Simulation summary

DFT (PBEsol) predicts that the (101) surface plane of ZrCr$_2$Al$_4$ in I4/mmm (7.9 Å thin film) has a density of states N(E) averaged over approximately E$_F$ ± 0.2 eV of 0.707 states/eV per atom.
DFT-LDA gives the (100) surface plane of Sc$_2$Cu$_2$In in P4/mbm (3.6 Å thin film) a density of states N(E) averaged over approximately E$_F$ ± 0.2 eV of 1.172 states/eV per atom.
HSE12s gives the (10$\bar{1}$0) surface plane of ZrCoC in P$\bar{6}$2m (5.1 Å thin film) a density of states N(E) averaged over approximately E$_F$ ± 0.2 eV of 0.296 states/eV per atom and a highest spin moment of any atom of 2.319 μ_B.
DFT (PBEsol) predicts that the (110) surface plane of HfTiNbSn in P4mm (4.9 Å thin film) has a density of states N(E) averaged over approximately E$_F$ ± 0.2 eV of 1.353 states/eV per atom.
r2SCAN meta-GGA gives the (010) surface plane of La$_5$Ga$_2$ in Ibam (15.0 Å thin film) a density of states N(E) averaged over approximately E$_F$ ± 0.2 eV of 1.209 states/eV per atom.
HSE06 hybrid DFT gives the (100) surface plane of CaFeCoC$_2$ in I$\bar{4}$m2 (10.2 Å thin film) a density of states N(E) averaged over approximately E$_F$ ± 0.2 eV of 0.297 states/eV per atom.
DFT (PBEsol) gives the (100) surface plane of Zr$_2$Al$_3$ in Fdd2 (7.2 Å thin film) a density of states N(E) averaged over approximately E$_F$ ± 0.2 eV of 0.907 states/eV per atom.
r2SCAN meta-GGA gives the (010) surface plane of Ti$_4$Mo in P2$_1$/m (4.4 Å thin film) a density of states N(E) averaged over approximately E$_F$ ± 0.2 eV of 1.180 states/eV per atom.
HSE06 hybrid DFT gives Rh$_3$Cu$_7$ in C2/m a density of states N(E) averaged over approximately E$_F$ ± 0.2 eV of 0.504 states/eV per atom.
DFT-LDA gives the (101) surface plane of Au$_2$In in I4/mcm (13.6 Å thin film) (remark: doubtful) a density of states N(E) averaged over approximately E$_F$ ± 0.2 eV of 0.331 states/eV per atom.
r2SCAN meta-GGA predicts that titanium(IV) telluride in R$\bar{3}$m has a density of states N(E) averaged over approximately E$_F$ ± 0.2 eV of 0.412 states/eV per atom and a Fermi velocity averaged over the Fermi surface of 4.042 10⁵ m/s.
HSE12s predicts that a (100) film of MgLa2P2 (about 12 Å thick (on the ordered crystal's own axes), with Sc for the outermost La) has a density of states N(E) averaged over approximately E$_F$ ± 0.2 eV of 0.442 states/eV per atom.
r2SCAN meta-GGA predicts that the (100) surface plane of AgCuAl in I4mm (4.7 Å thin film) has a density of states N(E) averaged over approximately E$_F$ ± 0.2 eV of 0.274 states/eV per atom.
HSE06 hybrid DFT gives the (110) surface of ZrTiSi4 in Pmma (7.6 Å film) a density of states N(E) averaged over approximately E$_F$ ± 0.2 eV of 0.251 states/eV per atom.
BLYP predicts that the (100) surface plane of RuCo$_2$Ni$_3$Al$_6$ in P2/m (6.0 Å thin film) has a density of states N(E) averaged over approximately E$_F$ ± 0.2 eV of 0.674 states/eV per atom and a highest spin moment of any atom of 0.005 μ_B.
WC predicts that the (10$\bar{1}$0) surface plane of Sc$_3$PdAl$_3$Si$_2$ in P$\bar{6}$2m (22.8 Å thin film) has a density of states N(E) averaged over approximately E$_F$ ± 0.2 eV of 0.387 states/eV per atom.
r2SCAN meta-GGA predicts that Zr$_2$AuZn in P4/mmm has a density of states N(E) averaged over approximately E$_F$ ± 0.2 eV of 0.937 states/eV per atom and a Fermi velocity averaged over the Fermi surface of 3.667 10⁵ m/s.
optB86b-vdW gives the (11$\bar{2}$0) surface plane of NiAs-type titanium monosulphide (14.4 Å thin film) a density of states N(E) averaged over approximately E$_F$ ± 0.2 eV of 0.795 states/eV per atom.
vdW-DF-cx gives the (100) surface plane of BaRhIrSn$_2$ in P4/nmm (4.6 Å thin film) a density of states N(E) averaged over approximately E$_F$ ± 0.2 eV of 0.579 states/eV per atom.
HSE06 hybrid DFT predicts that the (110) surface plane of Ag$_8$In$_3$ in C2/m (11.2 Å thin film) has a density of states N(E) averaged over approximately E$_F$ ± 0.2 eV of 0.252 states/eV per atom.
BEEF-vdW predicts that ScIn$_2$Se$_4$ in R$\bar{3}$m has a density of states N(E) averaged over approximately E$_F$ ± 0.2 eV of 0.614 states/eV per atom.
DFT-LDA gives the (111) surface plane of L12 PtCu$_3$ (4.2 Å thin film) (remark: doubtful) a density of states N(E) averaged over approximately E$_F$ ± 0.2 eV of 0.462 states/eV per atom.
HSE06 hybrid DFT gives the (311) surface plane of tellurium in Pm$\bar{3}$m (9.5 Å thin film) (remark: doubtful) a density of states N(E) averaged over approximately E$_F$ ± 0.2 eV of 0.325 states/eV per atom.
HSE06 hybrid DFT predicts that the (110) surface plane of Ti$_3$Nb$_2$Ru$_5$ in P4/mmm (4.3 Å thin film) (remark: doubtful) has a density of states N(E) averaged over approximately E$_F$ ± 0.2 eV of 0.465 states/eV per atom.